Calculated properties

Formula & System & Theory & Remark & Result \\
\hline
the reaction SiH4* → SiH3* + H* on Rh(111) precovered with 1.3 hfac per nm² & 1.57 nm² cell, hfac: hexafluoroacetylacetonate & optB88-vdW//rev-vdW-DF2 & the same calculation in rev-vdW-DF2 missed its lab check on clean surfaces' barriers; no saddle, as the path falls straight to the products; further bonds break past the saddle & ΔE from the separately adsorbed products to the top of the proposed path 2.44 eV; apparent activation energy along the proposed path, relative to the reactant in the gas phase -0.21 eV \\
MoCl$_{5}$* dissociation to MoCl$_{4}$* + Cl* on Cl/Mo(321) with an initial coverage of 7.2 Cl atoms/nm² & 1.11 nm² cell & rev-vdW-DF2 & this method missed its lab check on clean surfaces' barriers; the layer rearranges into a higher form than its reference, and a lower one may exist; an adsorbed state may be short-lived; it may split as it lands; the barrier may be too high, as the path starts above the reactants' lowest state; no saddle was found on the path & ΔE from the separately adsorbed products to the top of the proposed path 2.12 eV \\
dissociation of adsorbed Si$_{2}$H$_{6}$ into SiH$_{3}$SiH$_{2}$* and H* on Si-terminated CoSi$_{2}$(111) bearing 1.8 PF$_{3}$ per nm² & 1.12 nm² cell & r²SCAN+rVV10//rev-vdW-DF2 & the same calculation in rev-vdW-DF2 missed its lab check on clean surfaces' barriers; an adsorbed state may be short-lived; the barrier may be far too high, as the top wasn't joined to the reactant; no saddle, as the path falls straight to the products & ΔE from the separately adsorbed products to the top of the proposed path 1.43 eV \\